First-principles data

amorphous In-Ga oxide (In:Ga = 1:5), Ga atom (bonded to 4 O; 3.25 Å from the defect) at an O vacancy holding two H (charge 0; as two H on metals; the missing O was bonded to 3 Ga; nearest metals Ga at 1.9 Å, Ga at 1.9 Å, Ga at 2.1 Å, Ga at 3.1 Å and Ga at 3.6 Å)
functional: r2SCAN
remark: such values missed their lab check; a learned potential made the glass
C_Q (e²qQ/h) of ⁷¹Ga: -16.5 MHz
quadrupolar asymmetry parameter ηQ: 0.47